Formula & Case & Functional & Remark & Result \\
\hline
amorphous SiN:H containing 20 at.% hydrogen (modeled as Si44N62H26) & reaction Si-N + H2S → Si-SH + H-N of one molecule with one Si-N bond, at one 1.79 Å bond picked for a low transition state, with the attacked Si bonded to 1 H and 3 N, and the leaving N to 1 H and 2 Si at angles of 119° and 126° to the bond & r²SCAN+rVV10 & barely checked against measurements; the glass is a bond-switching model; probably about 0.2 eV too low, to judge by coupled cluster on molecules & reaction barrier measured from the molecule's most stable state beside the bond 0.42 eV \\
HCHO(ads) on Ru(0001) with an initial EtCp coverage of 1.9 per nm² & A = 1.59 nm² & RPBE//rev-vdW-DF2 & the same calculation in rev-vdW-DF2 missed its lab check on clean surfaces; the clean surface's cell may differ in width & ΔΔE_ads vs. clean surface (positive = weaker binding) 0.10 eV \\
bare Cu(111) & surface Cu atom (bonded to H and 9 Cu, and to Si of the adsorbate; 0.1 Å above the adsorbate-free surface's top heavy atom) beside the adsorbed product of the step SiH2Cl2 → SiH2Cl* + Cl*, coverage 1.14 per nm² & PBEsol ΔSCF on r²SCAN+rVV10 geometries & its lab check passed, but had no case like this; the product may have lower forms & Fermi-referenced Cu 2p3/2 XPS binding energy calibrated to a single measured peak 933.07 eV; Cu 2p3/2 core-level shift with respect to the substrate line 0.26 eV \\
isolated neutral Sn–W atom pair & lowest electronic state found, classical scattering, repulsive part of the potential, Sn projectile on a stationary W target, lab-frame energy & scalar-relativistic r²SCAN & not checked against measurements & nuclear stopping cross-section εn at an incident energy of 165 eV 438 eV Å²; nuclear stopping cross-section εn at an incident energy of 494 eV 847 eV Å²; nuclear stopping cross-section εn at an incident energy of 1646 eV 1620 eV Å²; nuclear stopping cross-section εn at an incident energy of 4937 eV 2750 eV Å² \\
gaseous P2H4 & name: diphosphane & PBE0-D3(BJ)//ωB97X-D3(BJ) & not checked against measurements; the ion is at best metastable & adiabatic EA -0.23 eV; negative-ion vertical detachment energy 0.80 eV \\
octafluorocyclobutane adsorbed on hydroxylated monoclinic HfO2(-111), with 2.3 terminal OH and 2.3 bridging OH per nm² & coverage 0.76 per nm², intact & r²SCAN+rVV10 & - & shortest adsorbate–surface F–Hf distance 2.60 Å; largest C-F bond length change, adsorbed minus free molecule 0.031 Å \\
hydrolytic cleavage of the silicon–oxygen bond of the SiO2 model compound Si(OH)3-OSi(OH)3 by H3O⁺ in aqueous acid & no further explicit waters, etchant at 1 mol/L, associative path & ωB97M-V/SMD//B3LYP-D4 & this method missed its lab check; with so few waters the separated reactants lie too high, so the etchant seems too reactive & Gibbs free energy of the reactant complex relative to the separated reactants at 25 °C -15.1 kJ mol⁻¹; Gibbs free energy of the first transition state (Si-O bond formation) relative to the separated reactants at 25 °C 72.7 kJ mol⁻¹; ΔG(INT) vs. separated reactants (adduct, 25 °C) 49.0 kJ mol⁻¹; Gibbs free energy change ΔG on going from the separated reactants to the second TS (Si–O scission) at 25 °C 60.0 kJ mol⁻¹; Gibbs energy ΔG of the post-reactive complex relative to the reactants at infinite separation (25 °C) 29.4 kJ mol⁻¹ \\
tetragonal (P42/nmc) HfO2 with Mg on 3.12% of the cation sites and compensating vacancies on 1.56% of the O sites & clamped to the polar phase's (111) plane at +3% biaxial strain, in its own lowest orientation, one quasi-random Hf31MgO63 cell & LDA & the same calculation in r2SCAN+rVV10 missed its lab check; the tetragonal cell is distorted, and is tetragonal only on average & ΔE relative to the polar Pca2_1 film 1.6 meV per formula unit \\